orthorhombic GaCu3Se4 (Pmn21) / r2SCAN / shear modulus: 20 GPa / Young's modulus: 56 GPa
tetragonal Au2Cu3 (I4/mmm), (112)-oriented surface / r2SCAN+rVV10 / surface energy: 1.66 J/m2; vs measured: Cu0.6Au0.4 (alloy): mean surface energy 0.93 J/m² (1123 K)